First-principles data

crystal  symmetry  case  method  remark  calculated E_gap [eV]  measured
tetragonal Li8AuCu  I41/a, no. 88  -  HSE06  -  0.00  -
orthorhombic CdZnHfMg  Amm2, no. 38  -  PBEsol  -  0.00  -
trigonal Sn3NbSe7Te  P3m1, no. 156  -  rev-vdW-DF2  -  0.00  -
tetragonal NiCoP  P4/nmm, no. 129  -  PBEsol  -  0.00  -
C12H12CrO6  R3  at 1.5 GPa  RS-DDH  -  5.75  -
monoclinic CaS2  C2/c, no. 15  -  LDA  -  1.24  -
Ag2BiSbO4  C2  -  HSE06  -  2.06  -
tetragonal SbPTe  P4/nmm, no. 129  -  HSE06+D3(BJ)  -  0.00  -
rhombohedral InLaS2  R-3m, no. 166  -  B1WC  -  2.04  -
monoclinic MnF3  C2/c, no. 15  spiral magnetic structure, 90° turn angle  PBEsol  -  0.00  -
hexagonal CuRbSe  P63/mmc, no. 194  -  HSE12  -  1.63  -
rhombohedral Cd3PbSeTe3  R3m, no. 160  -  LAK  -  1.49  -
Ta2VFe3  R-3m  spins 120° order  r2SCAN  -  0.00  -
tetragonal Cu5Co3  P4/mmm, no. 123  -  PBEsol  -  0.00  -
orthorhombic Al2Ga3P4Sb  Imm2, no. 44  +3% biaxial strain parallel to (001)  GW (G0W0 from r2SCAN)  -  1.56  -
tetragonal W5AlTa4  P4/mmm, no. 123  under biaxial strain of +2.4% in the (100) plane, other dimensions fixed  HSE06  -  0.00  -
Y4PdGa3  Imm2  -  HISS  -  0.00  -
rhombohedral GaAg2NaCl6  R3, no. 146  constrained to the NaAg2InCl6 lattice  DD-PBE0  -  4.11  -
Cr3Zn  Cmmm  -  r2SCAN  -  0.00  -
orthorhombic ZrO2  Pnma, no. 62  -  HSE06  -  5.97  ZrO2 (phase not stated): band gap = 5.7 eV (approximate)
cubic PbSrGe2O6  Fm-3m, no. 225  +1.5% uniaxial deformation along [111], cell otherwise fixed  SCAN0  -  2.21  -
cubic FeHf3  Pm-3n, no. 223  -  HSE06  not the ground state  0.00  -
tetragonal Tl3SeO4F  I4/mcm, no. 140  -  HSE06@PBE  -  4.09  -
Ti3SSe3Te2  P3m1  -  rev-vdW-DF2  -  0.00  -
orthorhombic MnFe2  Cmcm, no. 63  -  PBEsol  -  0.00  -
tetragonal Pt2Au9Mn  P4/mmm, no. 123  -  PBEsol+DMFT  -  0.00  -
Ni2In3  P-3m1  -2.4% uniaxial strain along [0001]  LDA (VWN)  -  0.00  -
rhombohedral NiF3  R-3, no. 148  -  HSE12  -  1.11  -
orthorhombic NiP  Pnma, no. 62  constrained to the RuP lattice  PBEsol+DMFT  -  0.00  -
Cs2MoI6  P-3m1  -  HSE06  doubtful  0.32  -
monoclinic La8Sb3As2S3  C2/m, no. 12  -  HSEsol+SOC  -  0.00  -
tetragonal Ni3Hf5  P4/mmm, no. 123  -  HLE17  -  0.00  -